crystal  space group  system  method  remark  computed energy gap [eV]  experiment
BaLa₃Zn₂  P4mm  -  r2SCAN  -  0.0  -
SnHgS₂  P3m1  [11-20] axis strained uniaxially by +1%  PBEsol  doubtful: it relaxed to a cell whose proportions differ from the given one's by over 8%  0.2  -
HfSSe  P3m1  -  evGW@r2SCAN  -  2.0  -
Cu₂InScO₄  P2/m  -  r2SCAN  -  1.7  -
WAlO₄  Cmmm  under biaxial strain of -1% in the (001) plane  HSE06  -  0.0  -
VW₃  P4/mmm  -  BLYP  -  0.0  -
ordered CGe₀.₄Si₀.₆  R3m  -  LDA  -  0.0  -
AlB2-type MnB₂  -  [1-100] axis strained uniaxially by +1.5%  HSE06  -  0.0  unstrained MnB2 (P6/mmm): band gap 0 eV (a metal, no gap)